Calculated properties

Formula; Symmetry; Method; C_abs/V of a small sphere in water (400–700 nm) [μm²/μm³]; C_abs/V of a small sphere in water (700–1350 nm) [μm²/μm³]
BaPt3Ga2; P6/mmm; r2SCAN; 25; 3.9
Ir5Sr2Si4; Fmmm, orthorhombic; r2SCAN; 20; 5.0
InRh5Y4; P4/mmm, tetragonal; r2SCAN; 21; 6.9
Pd7SnSb2As2; I4/mmm; r2SCAN; 16; 3.2